We ran rev-vdW-DF2 on the reaction RhCp(CO)2* → Rh(CO)2* + (Cp)* on Rh(111) precovered with 12.7 H per nm² (1.57 nm² cell) (remark: DFT didn't follow the whole path) and found that its Rh-C distance in the transition state (breaking bond) is 2.33 Å, its magnitude of the transition state's imaginary frequency (rigid slab) is 154 cm-1, its net Bader charge on the adsorbate in the transition state is 0.03 e and its zero-point correction to the forward barrier is -0.07 eV.